{"formula": "α-quartz SiO₂", "case": "Te dopant on an O site (TeO), net magnetization 2 μB (q = +2), 1 μB (q = +1), metastable geometry for q = +1", "xc": "DFT (r2SCAN)", "remark": "one vibration describes it poorly; from an extrapolated curve; such values missed their lab check", "SHR in charge state +2, from the geometry of charge state +1": 38}